Simulation summary

formula & space group & method & result \\
\hline
PbIBr2 & C2/m & r²SCAN+rVV10 & hole density of states mass 5.6 m_e; effective density of valence states at 300 K 3.3e+20 per cm³; distance to the next valence band 0.33 eV \\
C14H12CoN4 & C2/c & r²SCAN+rVV10 & mean Bader basin volume (Co) 12.7 Å³; mean Bader basin volume (C) 10.1 Å³; mean Bader basin volume (N) 13.0 Å³; mean Bader basin volume (H) 6.6 Å³ \\
ZnMnAl4Se8 & C2, No. 5 & DFT-r2SCAN & Neel temperature 6.7 K; mean field temperature 14 K; Curie Weiss temperature -16 K \\
Sr2Rh6P5 & I4/mmm, No. 139 & DFT-r2SCAN & shear modulus 51.0 GPa; Young's modulus 132 GPa; Poisson ratio 0.30; density 6.96 g/cm³; hydrostatic bulk modulus 98.9 GPa; universal anisotropy index 2.0 \\
YCu2Ga5 & Immm, No. 71 & DFT-r2SCAN & reflectance (450 nm) 69 %; reflectance (550 nm) 70 %; reflectance (633 nm) 67 %; reflectance (650 nm) 66 % \\
NbNi6In & P4/mmm, No. 123 & DFT-r2SCAN & resistivity times mean free path along worst axis 48.8 ×10⁻¹⁶ Ω m² \\
CsDyZnTe3 & Cmcm, No. 63 & r²SCAN+rVV10 & nearest neighbours (Zn–Te) 2.63 Å; nearest neighbours (Dy–Te) 3.06 Å; nearest neighbours (Cs–Te) 3.81 Å \\
Na2BaSi4 & Ima2 & DFT-r2SCAN & mean Bader basin volume (Na) 10.9 Å³; mean Bader basin volume (Ba) 28.9 Å³; mean Bader basin volume (Si) 33.4 Å³ \\